Simulation summary

r2SCAN run on CoCu5Al4 (space group C2/m, #12) finished: total magnetic moment per atom = 0.16 μ_B/atom